{"compound": "TiGeO4", "space_group": "Cmmm, No. 65", "system": "lattice fixed to that of HfGeO4", "method": "DFT-LDA", "frequency of the lowest Γ-point optical mode (negative values denote imaginary frequencies) [1/cm]": -137.2}
{"compound": "Au2In2BiSb", "space_group": "P-4m2, No. 115", "system": "+3% (001) biaxial strain, out-of-plane dimension fixed", "method": "r2SCAN meta-GGA", "frequency of the lowest Γ-point optical mode (negative values denote imaginary frequencies) [1/cm]": 31.51}
{"compound": "Sc3AsS2Se4", "space_group": "Cm, No. 8", "system": "uniaxially strained by +2.25% along [010]", "method": "MACE-MPA-0+D3(BJ) (machine-learned potential)", "frequency of the lowest Γ-point optical mode (negative values denote imaginary frequencies) [1/cm]": 66.82}
{"compound": "hexagonal diamond Si", "space_group": "P63/mmc", "system": "+3% shear strain between [1-100] and [0001]", "method": "GGA-PBEsol", "frequency of the lowest Γ-point optical mode (negative values denote imaginary frequencies) [1/cm]": 93.15}
{"compound": "Ba2Zn2SiPb", "space_group": "P-6m2", "system": "+0.75% shear strain between [1-100] and [11-20]", "method": "HSE06 hybrid DFT", "frequency of the lowest Γ-point optical mode (negative values denote imaginary frequencies) [1/cm]": 50.48}
{"compound": "Cs2LiAlCl6", "space_group": "Fm-3m", "system": "at 1 GPa", "method": "GGA-PBEsol", "frequency of the lowest Γ-point optical mode (negative values denote imaginary frequencies) [1/cm]": 62.40, "relative permittivity εr (electronic contribution, averaged over directions)": 3.210, "directionally averaged long-wavelength refractive index": 1.792, "ne − no": 0.000}
{"compound": "antiferroelectric potassium cyanide", "system": "applied [001]–[100] shear of +6.75%", "method": "r2SCAN meta-GGA", "frequency of the lowest Γ-point optical mode (negative values denote imaginary frequencies) [1/cm]": 54.12, "relative permittivity εr (electronic contribution, averaged over directions)": 2.027, "directionally averaged long-wavelength refractive index": 1.424, "experimental value": "unstrained KCN (cubic, Fm-3m): refractive index 1.41 (at 589 nm)"}
{"compound": "barium dioxide", "space_group": "Immm, No. 71", "method": "GGA-PBEsol", "frequency of the lowest Γ-point optical mode (negative values denote imaginary frequencies) [1/cm]": 80.46}
{"compound": "AgGaSeTe", "space_group": "Cc, No. 9", "system": "external pressure of 3 GPa", "method": "r2SCAN meta-GGA", "frequency of the lowest Γ-point optical mode (negative values denote imaginary frequencies) [1/cm]": 18.51}
{"compound": "SnGe", "space_group": "Imm2, No. 44", "method": "PET-MAD-S 1.6+D3(BJ) (machine-learned potential)", "frequency of the lowest Γ-point optical mode (negative values denote imaginary frequencies) [1/cm]": 46.54}
{"compound": "niobium(IV) selenide", "space_group": "P6_3/mmc, No. 194", "method": "rVV10", "frequency of the lowest Γ-point optical mode (negative values denote imaginary frequencies) [1/cm]": 18.95}
{"compound": "Cu2GaAlOSe3", "space_group": "P1", "system": "on the lattice of Cu2InAlOSe3", "method": "r2SCAN meta-GGA", "frequency of the lowest Γ-point optical mode (negative values denote imaginary frequencies) [1/cm]": 51.99}
{"compound": "CsYIn2Br6", "space_group": "R3", "system": "on the lattice of CsLaIn2Br6", "method": "PET-OMat-S (machine-learned potential)", "frequency of the lowest Γ-point optical mode (negative values denote imaginary frequencies) [1/cm]": 24.91}
{"compound": "GaAl2P3", "space_group": "Immm, No. 71", "method": "GFN1-xTB (tight binding)", "frequency of the lowest Γ-point optical mode (negative values denote imaginary frequencies) [1/cm]": 103.8}
{"compound": "SrPbSO6", "space_group": "P312", "method": "GGA-PBEsol", "frequency of the lowest Γ-point optical mode (negative values denote imaginary frequencies) [1/cm]": 65.98, "relative permittivity εr (electronic contribution, averaged over directions)": 4.299, "directionally averaged long-wavelength refractive index": 2.074, "ne − no": -0.419}
{"compound": "PtGe2", "space_group": "Fm-3m", "method": "GGA-PBEsol", "frequency of the lowest Γ-point optical mode (negative values denote imaginary frequencies) [1/cm]": 164.7}
{"compound": "RbScO2", "space_group": "P63/mmc", "system": "+2% uniaxial strain along [1-100]", "method": "GGA-PBEsol", "frequency of the lowest Γ-point optical mode (negative values denote imaginary frequencies) [1/cm]": 69.36, "relative permittivity εr (electronic contribution, averaged over directions)": 4.123, "directionally averaged long-wavelength refractive index": 2.031}
{"compound": "Zr4Fe2Pt2Bi3Sb", "space_group": "C2, No. 5", "method": "r2SCAN meta-GGA", "frequency of the lowest Γ-point optical mode (negative values denote imaginary frequencies) [1/cm]": 77.04}
{"compound": "GaGeSbSe4", "space_group": "R3m", "method": "r2SCAN+rVV10", "frequency of the lowest Γ-point optical mode (negative values denote imaginary frequencies) [1/cm]": 29.19}
{"compound": "Ca6Ge2O", "space_group": "Fm-3m, No. 225", "method": "SevenNet-l3i5 (machine-learned potential)", "frequency of the lowest Γ-point optical mode (negative values denote imaginary frequencies) [1/cm]": -90.64}
{"compound": "Pd2In3", "space_group": "P-3m1, No. 164", "system": "uniaxially strained by +1% along [11-20]", "method": "r2SCAN meta-GGA", "frequency of the lowest Γ-point optical mode (negative values denote imaginary frequencies) [1/cm]": 89.33}
{"compound": "Cu2Ga2STe3", "space_group": "C2", "method": "r2SCAN meta-GGA", "frequency of the lowest Γ-point optical mode (negative values denote imaginary frequencies) [1/cm]": 63.30}
{"compound": "MgTaRu2", "space_group": "P4/mmm, No. 123", "method": "GGA-PBEsol", "frequency of the lowest Γ-point optical mode (negative values denote imaginary frequencies) [1/cm]": 105.8}
{"compound": "dimagnesium titanate", "space_group": "P-3m1, No. 164", "system": "applied [1-100]–[0001] shear of +1.5%", "method": "GGA-PBEsol", "frequency of the lowest Γ-point optical mode (negative values denote imaginary frequencies) [1/cm]": 89.85, "relative permittivity εr (electronic contribution, averaged over directions)": 3.513, "directionally averaged long-wavelength refractive index": 1.874, "experimental value": "unstrained Mg2TiO4 (cubic, Fd-3m): refractive index 1.959 (at 589 nm)"}